DFT results

compound  space group  system  method  remark  result
Hg2Cd2SeSTe2  Pmm2, orthorhombic  (001)-plane biaxial strain: -0.5%  Stillinger-Weber (force field)  -  cell volume per atom 29.8 Å³/atom
CaCd2ZnO4  P3m1, trigonal  -  SevenNet-l3i5 (machine-learned potential)  without LO-TO splitting  highest phonon wavenumber at q = 0 (without LO–TO splitting) 501 1/cm
In3GaSe3S  -  two-dimensional crystal, biaxially strained in plane by -1.2%  HSE06@PBE  -  theoretical bandgap 2.43 eV
W2RuFe3  Ama2, orthorhombic  (010)-plane biaxial strain: +1%  PBEsol  doubtful  cell volume per atom 12.7 Å³/atom
Bi2OTe2  -  sheet  PBE+D3(BJ)  -  IP 5.04 eV
Cd2SeS  P-4m2, tetragonal  uniaxial strain ∥ [100]: -1%  CHGNet 0.3.0+D3(BJ) (machine-learned potential)  -  cell volume per atom 26.9 Å³/atom
Fe2Co5Ni  P4/mmm, tetragonal  -  r2SCAN  doubtful: it includes the strain energy of another functional's geometry  ΔE_f 0.01 eV atom⁻¹
HgZn3S2Se2  P3m1  -  PBEsol  -  elastic stiffness coefficient c13 43.09 GPa; elastic stiffness coefficient c33 124.2 GPa; elastic stiffness coefficient c44 21.56 GPa; polycrystalline Poisson's ratio ν (Hill average) 0.331; polycrystalline longitudinal elastic wave velocity v_l 4.168 km s⁻¹; S-wave velocity of the polycrystalline material 2.097 km s⁻¹